Relaxed structures from a DFT study of Be on Al's site at the Al core of the 30° Shockley partial in AlAs (F-43m)

They can include metastable forms and reference structures, such as a clean host or a free molecule. Learned potentials proposed many of the starting structures, and made any amorphous part.

The defect in the dipole's cell (Al287As288Be, charge -1), relaxed in r2SCAN:
576
Lattice="21.4726 -19.6914 0.9582 20.3661 19.6914 -0.876 0 0 16.0645" pbc="T T T"
As 12.511 9.413 -0.376
Al 14.844 10.233 -0.261
Al 28.778 10.246 -0.309
As 17.217 6.139 -0.207
As 24.19 6.135 -0.166
Al 19.539 6.952 -0.169
Al 26.498 6.961 -0.215
As 19.516 9.412 -0.187
As 26.47 9.412 -0.225
Al 21.837 10.231 -0.177
As 14.867 12.704 -0.244
Al 17.204 13.513 -0.162
Al 24.161 13.514 -0.17
As 21.949 2.857 -0.086
Al 24.253 3.68 -0.102
As 21.842 12.689 -0.145
As 17.26 15.975 -0.082
As 24.192 15.971 -0.095
Al 15.187 0.397 0.027
Al 22.085 0.401 0.035
Al 19.597 16.807 -0.049
As 12.926 -0.443 0.062
Al 26.9 -2.869 0.239
Al 12.981 -2.899 0.259
As 29.339 -6.958 0.389
As 31.688 -3.607 0.389
Al 10.745 -6.255 0.466
Al 31.666 -6.095 0.481
As 10.739 -3.846 0.473
As 8.41 -7.008 0.602
Al 6.14 -2.874 0.733
Al 34.038 -2.817 0.813
As 6.209 -0.411 0.912
Al 3.953 0.424 0.962
As 41.213 -0.419 1.051
Al 38.918 0.416 1.093
As 34.183 -0.366 1.177
As 4.236 2.88 1.21
Al 6.607 3.662 1.291
As 6.655 6.135 1.379
Al 34.535 3.753 1.468
As 34.586 6.197 1.511
Al 9.002 6.922 1.548
As 32.226 3.022 1.638
Al 11.344 10.256 1.609
As 11.43 2.806 1.657
As 13.704 6.13 1.706
Al 29.955 7.011 1.664
As 29.943 9.451 1.681
Al 13.749 3.661 1.778
As 20.71 6.136 1.847
As 27.663 6.148 1.785
Al 16.032 6.95 1.786
Al 23.025 6.953 1.842
As 16.019 9.415 1.758
As 22.996 9.409 1.828
Al 18.348 10.23 1.817
Al 25.31 10.229 1.792
As 18.363 12.692 1.847
As 25.304 12.68 1.823
As 18.464 2.862 1.891
As 25.421 2.86 1.912
Al 20.776 3.678 1.91
Al 27.718 3.692 1.852
Al 20.689 13.513 1.87
As 20.736 15.973 1.95
Al 23.063 16.809 1.935
As 9.534 -0.602 2.028
As 30.068 -0.434 1.966
Al 11.715 0.367 2.033
Al 18.62 0.407 2.042
Al 25.56 0.405 2.035
As 16.328 -0.417 2.067
As 23.262 -0.422 2.055
As 18.741 -16.817 2.194
Al 21.065 -15.987 2.164
As 21.139 -13.526 2.244
As 21.082 -3.691 2.182
Al 16.433 -2.872 2.195
Al 23.395 -2.877 2.19
Al 16.528 -12.685 2.303
Al 23.466 -12.709 2.257
As 16.533 -10.233 2.328
As 23.489 -10.247 2.283
Al 18.847 -9.418 2.284
Al 25.819 -9.438 2.331
As 18.825 -6.963 2.265
As 25.81 -6.975 2.301
Al 14.183 -6.157 2.335
Al 21.139 -6.148 2.251
As 14.14 -3.705 2.275
As 28.094 -3.696 2.283
Al 30.414 -2.84 2.322
Al 32.201 0.67 2.295
Al 28.136 -6.157 2.372
As 30.494 -10.284 2.467
Al 11.9 -9.45 2.454
As 11.891 -7.015 2.476
As 32.837 -6.951 2.517
Al 9.565 -2.966 2.458
Al 7.25 -6.193 2.628
Al 35.18 -6.162 2.718
As 7.255 -3.755 2.701
As 35.235 -3.697 2.797
Al 37.59 -2.887 2.896
Al 7.515 0.381 2.906
As 2.812 -0.417 2.959
Al 0.53 0.42 3.006
As 37.799 -0.431 3.097
Al 35.507 0.381 3.166
As 7.803 2.827 3.301
As 35.66 2.857 3.43
Al 33.435 7.009 3.536
Al 10.181 3.579 3.6
As 10.178 6.073 3.585
As 12.512 9.412 3.639
Al 31.142 3.832 3.683
As 31.107 6.26 3.67
Al 12.506 6.93 3.69
Al 28.783 10.251 3.707
As 14.954 2.854 3.823
As 28.891 2.863 3.848
As 17.214 6.138 3.81
As 24.194 6.137 3.85
Al 19.536 6.952 3.847
Al 26.502 6.966 3.796
As 19.515 9.413 3.829
As 26.474 9.418 3.79
Al 14.846 10.227 3.757
Al 21.837 10.232 3.839
As 14.87 12.695 3.777
Al 24.165 13.517 3.846
As 21.953 2.859 3.93
Al 17.273 3.676 3.879
Al 24.256 3.681 3.911
As 21.844 12.692 3.871
Al 17.204 13.507 3.859
As 17.26 15.969 3.945
As 24.204 15.976 3.921
Al 28.999 0.391 4.013
Al 19.595 16.803 3.973
As 12.837 -0.435 4.104
As 19.801 -0.416 4.058
As 26.703 -0.423 4.076
Al 15.129 0.398 4.052
Al 22.099 0.404 4.052
As 22.213 -16.811 4.162
Al 17.598 -15.989 4.218
Al 24.554 -15.989 4.18
As 17.608 -3.692 4.206
As 24.577 -3.698 4.22
Al 19.911 -2.871 4.179
As 17.67 -13.527 4.294
As 24.626 -13.525 4.265
Al 19.987 -12.704 4.26
Al 26.966 -12.721 4.335
As 20.004 -10.243 4.288
Al 15.377 -9.417 4.346
Al 22.325 -9.427 4.288
As 15.355 -6.968 4.334
As 22.309 -6.967 4.267
Al 24.632 -6.157 4.295
Al 17.661 -6.145 4.273
Al 12.963 -2.888 4.278
Al 26.896 -2.873 4.257
As 13.071 -10.246 4.44
As 26.995 -10.249 4.35
As 29.344 -6.955 4.402
As 31.702 -3.593 4.391
Al 29.331 -9.437 4.453
Al 10.719 -6.18 4.484
Al 31.671 -6.089 4.491
As 10.683 -3.737 4.49
As 8.407 -6.998 4.619
Al 6.163 -2.886 4.747
Al 34.082 -2.861 4.809
As 6.304 -0.423 4.896
Al 32.284 0.673 4.894
Al 4.016 0.415 4.965
As 41.218 -0.423 5.085
Al 38.935 0.416 5.133
As 34.421 -0.446 5.213
As 4.246 2.875 5.222
Al 6.612 3.664 5.298
As 6.657 6.136 5.39
Al 34.574 3.768 5.458
As 34.601 6.208 5.521
Al 9.004 6.92 5.563
Al 11.343 10.255 5.624
As 11.411 2.8 5.676
As 32.289 3.002 5.664
As 13.699 6.122 5.723
Al 29.951 7.024 5.694
As 29.942 9.461 5.707
Al 13.739 3.651 5.798
Al 27.717 3.694 5.836
As 27.663 6.15 5.799
Al 16.028 6.945 5.804
As 16.018 9.411 5.778
As 22.995 9.409 5.843
Al 18.347 10.227 5.835
Al 25.31 10.228 5.807
As 25.302 12.678 5.841
As 18.466 2.863 5.906
As 25.422 2.86 5.927
Al 20.777 3.679 5.925
As 20.711 6.136 5.862
Al 23.025 6.953 5.855
As 18.364 12.689 5.866
Al 20.69 13.512 5.888
Al 23.066 16.811 5.949
As 30.299 -0.358 6.025
Al 18.627 0.408 6.047
As 20.739 15.972 5.968
As 16.337 -0.418 6.059
As 23.258 -0.421 6.084
Al 11.641 0.366 6.101
Al 25.554 0.406 6.066
As 18.745 -16.814 6.209
Al 21.068 -15.984 6.181
As 21.084 -3.69 6.202
Al 16.434 -2.873 6.205
Al 23.397 -2.877 6.209
As 21.141 -13.523 6.26
Al 16.542 -12.677 6.315
Al 23.469 -12.703 6.274
As 16.538 -10.227 6.346
As 23.494 -10.24 6.299
Al 18.851 -9.414 6.301
Al 25.824 -9.43 6.347
As 18.827 -6.96 6.284
As 25.822 -6.963 6.316
Al 14.186 -6.159 6.345
Al 21.141 -6.146 6.269
As 14.141 -3.708 6.279
As 28.125 -3.672 6.292
Al 30.448 -2.803 6.327
Al 28.151 -6.141 6.384
As 30.495 -10.285 6.483
Al 11.901 -9.448 6.455
As 11.891 -7.013 6.46
As 32.835 -6.952 6.532
Al 9.559 -2.974 6.564
Al 7.249 -6.197 6.651
Al 35.182 -6.177 6.741
As 7.248 -3.759 6.733
As 35.236 -3.713 6.825
Al 37.589 -2.89 6.923
As 9.582 -0.593 6.9
As 2.83 -0.414 6.956
Al 0.545 0.419 7.021
Al 7.416 0.401 6.971
As 37.804 -0.431 7.145
Al 35.542 0.447 7.195
As 7.782 2.841 7.32
As 35.682 2.896 7.444
Al 33.44 7.01 7.545
Al 10.171 3.576 7.624
As 10.174 6.071 7.603
Al 31.121 3.784 7.661
As 31.122 6.22 7.681
Al 12.503 6.93 7.706
As 12.511 9.413 7.656
Al 28.778 10.246 7.731
As 14.961 2.853 7.837
As 17.215 6.14 7.826
Al 26.498 6.961 7.811
As 19.515 9.412 7.846
As 26.47 9.412 7.806
Al 14.845 10.226 7.778
As 14.87 12.695 7.803
As 21.951 2.858 7.946
As 28.867 2.891 7.861
Al 17.275 3.68 7.893
Al 24.255 3.682 7.925
As 24.19 6.137 7.866
Al 19.537 6.953 7.862
Al 21.836 10.231 7.855
As 21.842 12.689 7.888
Al 17.206 13.507 7.878
Al 24.161 13.515 7.862
As 24.191 15.971 7.939
Al 29.053 0.446 7.983
As 17.263 15.969 7.967
Al 19.601 16.804 7.994
As 12.923 -0.443 8.094
As 19.788 -0.414 8.079
As 26.764 -0.415 8.08
Al 15.184 0.397 8.058
Al 22.09 0.403 8.075
As 22.216 -16.81 8.179
Al 17.627 -15.976 8.24
Al 24.558 -15.989 8.193
As 17.601 -3.689 8.223
As 24.593 -3.689 8.235
Al 19.906 -2.87 8.197
As 17.678 -13.518 8.311
As 24.627 -13.525 8.279
Al 19.995 -12.698 8.278
As 20.01 -10.238 8.305
Al 22.33 -9.422 8.305
As 22.317 -6.962 8.283
Al 24.64 -6.15 8.31
Al 17.657 -6.144 8.29
Al 12.98 -2.899 8.291
Al 26.916 -2.872 8.268
Al 26.968 -12.725 8.351
As 26.995 -10.252 8.366
Al 15.373 -9.417 8.362
As 15.348 -6.966 8.351
As 29.34 -6.957 8.418
As 31.686 -3.609 8.408
As 13.062 -10.239 8.455
Al 29.33 -9.439 8.468
Al 10.744 -6.254 8.499
Al 31.668 -6.105 8.51
As 10.738 -3.845 8.505
As 8.41 -7.008 8.638
Al 6.14 -2.874 8.766
Al 34.05 -2.894 8.822
As 6.209 -0.411 8.946
Al 3.952 0.424 8.999
As 41.231 -0.423 9.11
As 34.326 -0.43 9.157
Al 38.944 0.418 9.169
As 4.235 2.88 9.244
Al 6.607 3.662 9.324
As 6.654 6.135 9.412
Al 34.602 3.77 9.483
As 34.595 6.207 9.537
Al 32.262 0.664 9.604
Al 9.002 6.921 9.58
Al 11.344 10.254 9.641
As 11.43 2.806 9.689
As 32.274 3.043 9.691
As 13.704 6.13 9.738
Al 29.96 6.999 9.71
As 29.947 9.441 9.721
Al 13.748 3.661 9.81
As 27.663 6.154 9.816
Al 16.031 6.949 9.821
As 16.02 9.414 9.797
Al 25.309 10.229 9.822
As 18.462 2.863 9.922
As 25.419 2.86 9.941
Al 20.773 3.679 9.94
Al 27.706 3.703 9.871
As 20.709 6.136 9.878
Al 23.023 6.954 9.872
As 22.995 9.409 9.859
Al 18.348 10.228 9.852
As 18.364 12.689 9.885
As 25.304 12.679 9.855
Al 20.691 13.511 9.906
As 20.739 15.97 9.989
Al 23.065 16.808 9.971
As 9.534 -0.601 10.056
As 16.324 -0.417 10.099
As 23.283 -0.418 10.091
As 30.184 -0.406 10.085
Al 11.713 0.367 10.065
Al 18.615 0.407 10.073
Al 25.588 0.408 10.077
As 18.752 -16.813 10.236
Al 21.075 -15.984 10.202
As 21.089 -3.688 10.214
Al 16.432 -2.872 10.227
Al 23.404 -2.874 10.224
As 21.143 -13.523 10.279
Al 16.541 -12.679 10.333
Al 23.471 -12.705 10.291
As 23.494 -10.241 10.316
Al 18.851 -9.415 10.316
As 18.829 -6.96 10.297
As 25.819 -6.965 10.334
Al 21.144 -6.145 10.283
As 14.139 -3.706 10.307
As 28.117 -3.678 10.316
As 16.537 -10.229 10.36
Al 25.824 -9.431 10.363
Al 14.183 -6.158 10.367
Al 28.148 -6.148 10.404
Al 30.454 -2.866 10.374
As 30.493 -10.284 10.5
Al 11.901 -9.452 10.487
As 11.89 -7.017 10.508
Al 9.564 -2.964 10.49
As 32.834 -6.952 10.552
Al 7.249 -6.191 10.661
As 7.256 -3.754 10.734
Al 35.174 -6.16 10.76
As 35.216 -3.688 10.852
Al 37.575 -2.889 10.936
Al 7.518 0.382 10.938
As 2.816 -0.419 11.001
As 37.733 -0.423 11.145
Al 0.535 0.419 11.059
Al 35.452 0.446 11.255
As 7.804 2.828 11.333
As 35.667 2.896 11.478
Al 10.181 3.58 11.633
As 10.178 6.074 11.617
Al 33.439 6.998 11.573
As 31.123 6.205 11.705
Al 12.506 6.931 11.723
As 12.511 9.414 11.673
Al 28.782 10.251 11.74
Al 31.114 3.768 11.767
As 17.214 6.136 11.843
Al 26.497 6.969 11.829
As 26.472 9.419 11.821
Al 14.843 10.233 11.793
As 14.865 12.705 11.817
As 14.953 2.853 11.855
As 28.853 2.886 11.884
Al 17.273 3.675 11.911
Al 24.25 3.684 11.94
As 24.19 6.139 11.88
Al 19.536 6.951 11.88
As 19.516 9.411 11.863
Al 21.837 10.231 11.872
As 21.846 12.689 11.904
Al 17.201 13.512 11.893
Al 24.167 13.516 11.878
As 21.948 2.859 11.958
As 17.251 15.975 11.981
As 24.207 15.974 11.954
Al 19.59 16.804 12.007
As 12.834 -0.436 12.137
As 19.797 -0.417 12.085
As 26.758 -0.416 12.11
Al 15.126 0.397 12.084
Al 22.094 0.403 12.076
Al 29.048 0.448 12.119
As 22.215 -16.811 12.203
Al 24.555 -15.988 12.216
As 17.606 -3.694 12.237
Al 19.91 -2.872 12.21
Al 17.617 -15.978 12.26
As 17.671 -13.52 12.33
As 24.626 -13.524 12.3
Al 19.991 -12.699 12.295
As 20.006 -10.239 12.321
Al 22.328 -9.423 12.321
As 22.314 -6.963 12.299
Al 24.638 -6.151 12.328
Al 17.66 -6.148 12.305
As 24.59 -3.69 12.252
Al 12.962 -2.888 12.31
Al 26.913 -2.871 12.298
Al 26.966 -12.721 12.368
As 26.994 -10.25 12.384
Al 15.374 -9.423 12.379
As 15.353 -6.973 12.366
As 29.338 -6.958 12.438
As 31.685 -3.616 12.445
As 13.068 -10.256 12.471
Al 29.329 -9.439 12.486
Al 10.719 -6.18 12.516
Al 31.665 -6.105 12.532
As 10.682 -3.736 12.523
As 8.406 -6.998 12.651
Al 6.165 -2.885 12.779
Al 34.03 -2.811 12.847
As 6.312 -0.423 12.93
Al 4.025 0.415 13
As 41.185 -0.421 13.121
As 34.122 -0.346 13.167
Al 38.89 0.415 13.181
As 4.249 2.875 13.256
Al 6.615 3.665 13.331
As 6.658 6.137 13.423
Al 34.531 3.748 13.515
As 34.582 6.19 13.562
Al 9.005 6.922 13.595
Be 32.232 0.685 13.666
As 11.411 2.8 13.709
As 32.265 2.878 13.705
Al 29.956 7.01 13.724
As 29.943 9.449 13.731
Al 11.344 10.256 13.658
Al 13.74 3.651 13.83
As 13.699 6.123 13.756
As 27.658 6.159 13.83
Al 16.028 6.945 13.836
As 16.019 9.412 13.809
Al 25.31 10.227 13.84
As 18.465 2.862 13.937
Al 27.693 3.707 13.892
As 20.711 6.135 13.894
Al 23.025 6.953 13.889
As 22.995 9.408 13.876
Al 18.348 10.227 13.866
As 18.365 12.689 13.896
As 25.303 12.677 13.874
Al 20.691 13.512 13.918
As 25.406 2.859 13.954
Al 20.777 3.678 13.957
As 20.741 15.971 13.997
Al 23.067 16.81 13.979
As 16.336 -0.42 14.089
As 23.249 -0.424 14.101
As 30.331 -0.339 14.098
Al 11.641 0.366 14.135
Al 18.625 0.407 14.076
Al 25.543 0.404 14.084
Al 21.065 -15.985 14.219
As 21.081 -3.693 14.231
Al 16.433 -2.875 14.236
Al 23.395 -2.878 14.239
As 18.739 -16.817 14.253
As 21.138 -13.524 14.295
Al 23.467 -12.703 14.307
As 23.493 -10.24 14.332
Al 18.845 -9.42 14.333
As 18.823 -6.964 14.316
Al 21.138 -6.149 14.3
As 14.14 -3.71 14.31
As 28.128 -3.665 14.336
Al 16.527 -12.69 14.354
As 16.531 -10.237 14.379
Al 25.824 -9.429 14.381
As 25.823 -6.961 14.351
Al 14.185 -6.161 14.377
Al 28.152 -6.136 14.423
Al 30.452 -2.792 14.388
As 30.495 -10.284 14.516
Al 11.9 -9.453 14.488
As 11.89 -7.018 14.491
As 32.834 -6.952 14.569
Al 9.56 -2.973 14.597
Al 7.249 -6.195 14.682
Al 35.169 -6.14 14.77
As 7.249 -3.758 14.765
As 35.204 -3.665 14.858
Al 37.563 -2.875 14.95
As 9.586 -0.593 14.946
As 2.828 -0.415 14.982
Al 0.542 0.418 15.043
Al 7.42 0.402 15.004
As 37.678 -0.41 15.157
Al 35.367 0.445 15.228
As 7.784 2.841 15.353
As 35.647 2.89 15.493
As 10.175 6.072 15.635
Al 33.427 7.003 15.588
Al 10.173 3.577 15.657
Al 31.111 3.758 15.693
As 31.113 6.203 15.706
Al 12.504 6.931 15.739
As 14.963 2.852 15.87
As 28.845 2.885 15.889
Al 17.277 3.679 15.926
Al 29.001 0.435 16.003
As 19.784 -0.416 16.107
As 26.714 -0.418 16.094
As 22.217 -16.812 16.211
Al 24.558 -15.99 16.225
Al 19.904 -2.872 16.227
Al 17.595 -15.984 16.274
As 17.666 -13.524 16.347
As 24.627 -13.526 16.311
Al 19.985 -12.703 16.311
As 20.004 -10.243 16.337
Al 22.325 -9.427 16.337
As 22.311 -6.967 16.315
Al 24.633 -6.155 16.343
Al 17.654 -6.146 16.322
As 17.599 -3.691 16.254
As 24.581 -3.695 16.266
Al 26.968 -12.726 16.383
As 26.994 -10.254 16.399
Al 15.368 -9.421 16.396
As 15.346 -6.969 16.383
As 13.058 -10.244 16.488
Al 29.329 -9.438 16.501
